{"compound": "MgZn₅S₃Te₃", "space_group": "#156", "method": "sX-LDA", "theoretical E_gap [eV]": 0.80}
{"compound": "RbScGeBr6", "space_group": "P312", "method": "r2SCAN", "unit cell dimension a [Å]": 7.079, "cell length c [Å]": 7.603, "crystal density [g/cm3]": 3.435, "mean distance to the closest neighbouring atom [Å]": 2.763}
{"compound": "Lu2O2Te", "space_group": "P-3m1", "system": "+1% biaxial strain in the (10-10) plane, other dimensions held", "method": "HSE06", "minimum optical phonon frequency ω_min at the Γ point (imaginary modes negative) [1/cm]": 96.01}
{"compound": "Sc2ZnAl3", "space_group": "P63/mmc", "method": "HSE06", "theoretical E_gap [eV]": 0.00}
{"compound": "Mo₂PtNi", "space_group": "#25", "method": "HSE12s", "theoretical E_gap [eV]": 0.00}
{"compound": "V₂Mn₃Si", "space_group": "#166", "method": "PBEsol+SOC", "D(E) averaged from about 0.2 eV below to about 0.2 eV above EF [states/eV per atom]": 1.184, "maximum local spin moment [μ_B]": 1.146, "maximum absolute m_orb over all atomic sites [μ_B]": 0.001}
{"compound": "MgIn₂HfO₆", "space_group": "#146", "method": "PBEsol", "remark": "without LO-TO splitting", "highest Γ-point phonon frequency [1/cm]": 654}
{"compound": "CsIn4Br5", "space_group": "I4/m", "method": "PBEsol", "remark": "without LO-TO splitting", "highest Γ-point phonon frequency [1/cm]": 128}
{"compound": "Mg2HfO4", "space_group": "C2/m", "system": "-1.5% biaxial strain in the (100) plane", "method": "HSE06", "theoretical lowest direct band-gap energy E_dir [eV]": 5.624}
{"compound": "Ta₄CuAgAl₆", "space_group": "#12", "method": "SOGGA", "D(E) averaged from about 0.4 eV below to about 0.4 eV above EF [states/eV per atom]": 0.422}
{"compound": "Al4PSb3", "space_group": "I-42m", "system": "on the lattice of Al4AsSb3", "method": "r2SCAN", "minimum optical phonon frequency ω_min at the Γ point (imaginary modes negative) [1/cm]": 84.40}
{"compound": "GaAl₃SbAs₃", "space_group": "#160", "system": "uniaxial strain ∥ [11̄00]: -1.2%", "method": "HSE06", "theoretical lowest direct band-gap energy E_dir [eV]": 1.329, "strain energy [meV/atom]": 1.214, "uniaxial tensile stress (negative in compression) [GPa]": -1.325}
{"compound": "CaPtGaAl₂", "space_group": "#107", "method": "r2SCAN", "ρ × λ parallel to the c axis [10⁻¹⁶ Ω m²]": 12.30}
{"compound": "Ta₂AuMg", "space_group": "#123", "method": "LDA", "enthalpy of formation [eV/atom]": 0.18}
{"compound": "Pb2ZnS3", "space_group": "Cmcm", "system": "on the lattice of Pb2CdS3", "method": "TPSSh", "theoretical lowest direct band-gap energy E_dir [eV]": 1.775}
{"compound": "Mg3ZnO4", "space_group": "Imm2", "method": "r2SCAN", "maximum first-shell Zn–neighbour separation r_max [Å]": 2.161}
{"compound": "Hf₃ZrRh₂", "space_group": "#123", "method": "WC", "D(E) averaged from about 0.2 eV below to about 0.2 eV above EF [states/eV per atom]": 0.782}
{"compound": "Mg₂GaGe", "space_group": "#5", "method": "WC", "D(E) averaged from about 0.4 eV below to about 0.4 eV above EF [states/eV per atom]": 0.230}
{"compound": "InAl₇N₅As₃", "space_group": "#6", "method": "r2SCAN", "crystal density [g/cm3]": 4.156, "mean distance to the closest neighbouring atom [Å]": 2.029, "unit cell dimension a [Å]": 6.056, "b [Å]": 3.490, "cell length c [Å]": 11.31, "lattice parameter β (conventional cell) [deg]": 90.67}
{"compound": "Ca₃MgC₄N₈", "space_group": "#166", "method": "PBEsol", "one-third of the trace of the high-frequency dielectric tensor": 3.458, "average κL at 300 K [W/m-K]": 8.580, "phonon thermal conductivity perpendicular to the c-axis at 300 K [W/m-K]": 8.178, "c-axis lattice thermal conductivity at 300 K [W/m-K]": 9.383, "lattice thermal conductivity (κxx + κyy + κzz)/3 at 300 K with one isotope per element [W/m-K]": 8.647, "static refractive index n(0) averaged over directions": 1.860}
{"compound": "Ag₄InSn₃Sb₄", "space_group": "#6", "method": "PET-OMAD-S (machine-learned potential)", "enthalpy of formation [eV/atom]": 0.04}
{"compound": "Y₃Co₂Zn", "space_group": "#123", "method": "PBEsol", "minimum optical phonon frequency ω_min at the Γ point (imaginary modes negative) [1/cm]": 62.96}
{"compound": "Ni₅Pb", "space_group": "#155", "method": "HSE06", "theoretical E_gap [eV]": 0.00}
{"compound": "NiAg₂Cu₃", "space_group": "#10", "method": "TM", "remark": "doubtful: the cell isn't fully relaxed", "enthalpy of formation [eV/atom]": 0.14}